Calculated properties

formula  symmetry  functional  formation energy from the elements [eV/atom]  measured
chalcopyrite CuAlS2  -  r²SCAN  -0.97  -
Mn3Fe2GeO8  R3m, no. 160  r2SCAN+U  -1.87  -
Er3Ag3Sb4  I-43d, no. 220  r²SCAN  -0.67  -
KPO3  Cmc21  PBE  -2.25  KPO3 (monoclinic, P21/c): formation enthalpy = -1246 kJ/mol
CsAuTeO5  Cmcm, no. 63  r²SCAN  -1.03  -
RbRu3O6  P-1, no. 2  r2SCAN+rVV10  -1.26  -
CuCo2O3  P3m1, no. 156  HSE06  -1.15  -
Os4GeSi3  R3  r2SCAN+rVV10  -0.24  -
CrO2  C2/m, no. 12  r2SCAN+U  -2.04  CrO2 (P42/mnm): formation enthalpy = -582.8 kJ/mol (298 K)
K4ZnFe2GeO8  P1  r²SCAN  -1.83  -
MnGaIr2O5F3  Pmn2_1, no. 31  r²SCAN  -1.78  -
EuYbAg2Sb2  P3m1, no. 156  r²SCAN  -0.81  -
half-Heusler YPdBi  F-43m  r2SCAN+rVV10  -1.05  -
LaMoSbO6  P-42_1m, no. 113  r2SCAN+D4  -2.46  -
PaAl3  R-3m, no. 166  r²SCAN  -0.27  -
La2Ni2I  P2/m, no. 10  r²SCAN  -0.70  -